formula, system, theory, remark, result
pristine copper (100) substrate, "C atom (bonded to 2 C and N, and to Cu of the surface) of intact adsorbed aniline, adsorbate coverage of 0.99 per nm²", r²SCAN+rVV10, -, shortest bond length C-C 1.41 Å; longest bond length C-C 1.42 Å; bond length C-N 1.41 Å; bond length C-Cu (to the surface) 2.44 Å; height above the adsorbate-free surface's top heavy atom 2.2 Å
Si(100)-(2×1):H with H–Si–Si–H dimers, "C atom (in C7H9Mn; bonded to 3 C and Mn) of the adsorbed product of the step Si-H* + Mn(EtCp)2 → Si-Mn(EtCp)* + EtCpH, adsorbate coverage of 0.85 per nm²", r²SCAN+rVV10, the product may have lower forms, shortest bond length C-C 1.42 Å; longest bond length C-C 1.50 Å; bond length C-Mn 2.35 Å; height above the adsorbate-free surface's top heavy atom 4.0 Å